Calculated properties

SevenNet-l3i5 (machine-learned potential) predicts that Ga4As3N (P-43m) has a V/N of 20 A^3/atom.

r²SCAN+D3(BJ) gives Ga4P3As (P-4m2) (biaxial ε_∥ = -1.6%, (001) plane) a V/N of 20 A^3/atom.

BLYP gives ZrTiCo2P2 (P-4m2) a V/N of 15 A^3/atom.

DFT-PBE predicts that PbTi2SiO6 (P4/mmm) has a V/N of 12 A^3/atom.